Pb2AcAgS4 (space group Cmcm); r2SCAN+rVV10; formation energy: -1.12 eV atom⁻¹
Pd6AlGe (space group P4/mmm); DFT (r2SCAN); formation energy: -0.48 eV atom⁻¹
tetragonal Sn2GaTa5 (space group I4/mcm, No. 140); DFT (r2SCAN); formation energy: -0.14 eV atom⁻¹
monoclinic EuOHBr (space group C2/m, No. 12); DFT (r2SCAN); formation energy: -2.14 eV atom⁻¹
tetragonal Pd2RuTi3 (space group P4/mmm, No. 123); DFT (r2SCAN); formation energy: -0.61 eV atom⁻¹
Ni3Zn2Al2 (space group R-3m); DFT (r2SCAN); formation energy: -0.42 eV atom⁻¹
orthorhombic Ba3P3O10Br (space group P212121, No. 19); DFT (r2SCAN); formation energy: -2.91 eV atom⁻¹
RbCoBr4 (space group I41/amd); r2SCAN+U+rVV10; formation energy: -0.87 eV atom⁻¹
tetragonal AlRh4Ca2Si3 (space group P-4m2, No. 115); DFT (r2SCAN); formation energy: -0.97 eV atom⁻¹
trigonal HfNpBaO6 (space group P-31c, No. 163); r2SCAN+U; formation energy: -3.36 eV atom⁻¹
cubic Co7Mg4As6 (space group Im-3m, No. 229); DFT (r2SCAN); formation energy: -0.32 eV atom⁻¹
tetragonal RuCeSi3 (space group I4mm, No. 107); DFT (r2SCAN); formation energy: -0.73 eV atom⁻¹